| Formula | Space group | Case | Functional | E_vac − EF [eV] |
|---|---|---|---|---|
| (001) RuNiSi surface | Pnma, #62 | film thickness 10.4 Å | r2SCAN+rVV10 | 4.8 |